First-principles data

Formula, Symmetry, System, Method, Remark, Surface energy [J/m²]
Fe7Co2, "P-3m1, #164", "(10-10)-oriented surface, 13.7 Å film", r2SCAN, -, 2.80
Sc2GeN, "P6_3/mmc, #194", "(11-20)-oriented surface, 8.0 Å film", LDA, doubtful: it includes the strain energy of another functional's geometry, 1.94